Simulation summary

Within GGA-PBEsol, AlPt₂Sr (R3̄m, rhombohedral) is found to have a Debye temperature from elastic constants of 219.6 K.